First-principles data

At the DFT (r2SCAN) level, FePt12Sn3 (P4/mmm, No. 123) shows an electrons per atom (filled shells, Fe 3d) of 6.3, a band centre from the Fermi level (filled shells, Fe 3d) of -4.51 eV, an electrons per atom (filled shells, Pt 5d) of 9.0, a band centre from the Fermi level (filled shells, Pt 5d) of -3.51 eV, an electrons per atom (filled shells, Sn 5s) of 1.4 and a band centre from the Fermi level (filled shells, Sn 5s) of -8.26 eV. At the r2SCAN+U+rVV10 level, Cl6CrRbSn (P312, No. 149) shows a net magnetic moment of 0.0 μB/atom. At the r2SCAN+rVV10 level, AgSbSe2 (silver antimony selenide) (C2/c, No. 15) shows a bulk modulus of 26 GPa. At the DFT (r2SCAN) level, AsS5Y7 (Cmcm, No. 63) shows a resistivity times mean free path along worst axis of 40.9 ×10⁻¹⁶ Ω m² and a spin polarisation of current of 4 %. According to DFT (r2SCAN), Au5Bi2Si2 (P-1, No. 2) has a plasma frequency of 4.53 eV, a rms Fermi velocity of 7.57 ×10⁵ m/s, a resistivity times mean free path of 19.3 ×10⁻¹⁶ Ω m², a lowest plasma frequency of 3.63 eV, a highest plasma frequency of 5.10 eV and a resistivity times mean free path along best axis of 16.1 ×10⁻¹⁶ Ω m². According to DFT (r2SCAN), P3-NaS2V has an electrons per atom (filled shells, V 3d) of 3.6, a band centre from the valence band top (filled shells, V 3d) of -2.00 eV, an electrons per atom (filled shells, S 3p) of 4.9 and a band centre from the valence band top (filled shells, S 3p) of -3.24 eV. At the DFT (r2SCAN) level, Pd9AuTe2 (P4/mmm) shows a mean Bader charge (Pd) of -0.07 e, a mean Bader charge (Au) of -0.21 e and a mean Bader charge (Te) of 0.41 e. According to r2SCAN+rVV10, UO2Br (Cmcm) has an electrons per atom (filled shells, U 6d) of 1.6, a band centre from the valence band top (filled shells, U 6d) of -4.49 eV, an electrons per atom (filled shells, U 5f) of 2.6, a band centre from the valence band top (filled shells, U 5f) of -2.03 eV, an electrons per atom (filled shells, O 2p) of 4.5 and a band centre from the valence band top (filled shells, O 2p) of -3.92 eV. At the DFT (r2SCAN) level, Al3Cu2NiScY2 (Amm2, No. 38) shows a resistivity times mean free path along worst axis of 18.8 ×10⁻¹⁶ Ω m². According to r2SCAN+rVV10, Ba2NSnSr (P4/mmm, No. 123) has a sizes of spin moments (with spin-orbit coupling, Sn) of 0.20 μB, a sizes of spin moments (with spin-orbit coupling, N) of 0.30 μB and a net spin moment (with spin-orbit coupling) of 0.72 μB per formula unit. According to DFT (r2SCAN), FeIr9Ti2 (P4/mmm, No. 123) has a field gradient Vzz (Ti) of -0.25 ×10²¹ V/m², a field gradient's asymmetry (Ti) of 0.00, a quadrupole coupling size (Ti) of 1.47 MHz, a highest NQR line (Ti) of 0.314 MHz, a field gradient Vzz (Fe) of 0.13 ×10²¹ V/m² and a field gradient's asymmetry (Fe) of 0.00. According to r2SCAN+rVV10, NaPo2Sc (R-3m, No. 166) has a hole mass (in the ab plane) of 0.24 m_e and a hole mass (along c) of 2.6 m_e. According to DFT (r2SCAN), CrMo (Imma, No. 74) has a quadrupole coupling size (Cr) of 4.20 MHz and a highest NQR line (Cr) of 2.34 MHz. According to r2SCAN+rVV10, Sr4Bi2O (I4mm) has a formation energy of -1.7 eV/atom. According to DFT (r2SCAN), Cu2Hf3Ir (P-3m1, No. 164) has a unscreened plasma energy of free electrons of 3.04 eV, a least unscreened plasma energy over polarisations of 2.89 eV, a lowest plasmon of 14.56 eV, a plasmonic quality −ε1/ε2 at 633 nm of 0.47, a sunlight absorbed by an opaque piece of 41 % and a daylight through a 10 nm film of 32 %. At the DFT (r2SCAN) level, Mg2Sc5 (I4/mmm, No. 139) shows a bulk modulus of 51 GPa.